Compound  Symmetry  System  Functional  50% thermal conductivity accumulation frequency at 100 nm grain size [cm^-1]  90% thermal conductivity accumulation frequency at 100 nm grain size [cm^-1]
MnMo$_2$O$_8$  P$\bar{1}$  at 600 K  r2SCAN+U+rVV10  72  388